Simulation summary

r²SCAN+rVV10 shifted to the HSE06 gap run on K6Na3AlSb4 (space group P6_3/mmc, no. 194) finished: refractive index in the long-wavelength limit = 2.60, high-frequency dielectric constant = 6.78, refractive index at 589 nm = 3.46, long-wavelength refractive-index anisotropy = 0.277, birefringence Δn at 589 nm = 0.623, direct optical absorption onset E_onset at 1 μm⁻¹ = 1.61 eV
r2SCAN meta-GGA run on BaPdF6 (space group R-3) finished: Vzz at the Ba nucleus = 6.14 ×10²¹ V/m², EFG asymmetry parameter η at the Ba site = 0.00, magnitude of the Ba quadrupole coupling constant = 35.0 MHz, maximum barium nuclear quadrupole resonance (NQR) frequency = 17.5 MHz, Vzz at the F nucleus = 21.0 ×10²¹ V/m², EFG asymmetry parameter η at the F site = 0.10
r2SCAN meta-GGA run on Sr2Pt4Al3Sn (space group P-4m2) finished: lightness in the CIE L*a*b* color space = 85, color coordinate a* = -3, color parameter b* = 5, CIELAB chroma C* = 6
r2SCAN meta-GGA run on LiAgTe (space group F-43m, no. 216) finished: Eg (r2SCAN, no SOC) = 0.79 eV
r2SCAN meta-GGA run on imiterite (Ag2HgS2) (space group P2_1/c, no. 14) finished: rate of change of the band gap with pressure = 37.7 meV/GPa, calculated V(dE_g/dV) = -2.13 eV, calculated volume deformation potential of the minimum direct band gap = -2.15 eV, bulk modulus under hydrostatic loading = 56.5 GPa
r2SCAN meta-GGA run on Fe5Pd6Pt (space group Immm, no. 71) finished: logarithmic volume derivative of the magnetic moment = 0.28, bulk modulus under hydrostatic loading = 185 GPa
r²SCAN+rVV10 run on Rb3CeAc2Te6 (space group C2/m, no. 12) finished: effective mass of electrons along the crystallographic a axis = 21 m0, effective electron mass in the b direction = 21 m0
r2SCAN meta-GGA run on Sc2TiIr5B2 (space group P4/mbm, no. 127) finished: interband ε2 at 0.5 eV = 20, interband ε2 at 0.75 eV = 14, interband ε2 at 1 eV = 14, interband ε2 at 1.25 eV = 19, interband ε2 at 1.5 eV = 18, interband ε2 at 2 eV = 22